Simulation summary

We ran r2SCAN+rVV10 on CsYSnBr6 in P312 and found that its electron effective mass is 2.00 m0. We ran r2SCAN+U+rVV10 on K2MnBr4 in P2_1/m and found that its electron effective mass is 0.47 m0.